Within HSE06, the Zn_i defect in wurtzite aluminum nitride (space group P6_3mc, #186) (neutral) is found to have a Zn–Al distance (2nd to 3rd nearest Al atoms) of 2.34 Å, a radial force constant kr between Zn and each of the 2nd to 3rd closest neighbouring Al atoms of 8.0 eV/Å², a d(Zn–Al) for the 4th–5th nearest Al atoms of 2.49 Å and a k_stretch(Zn–Al) for the 4th–5th nearest Al of 4.3 eV/Å².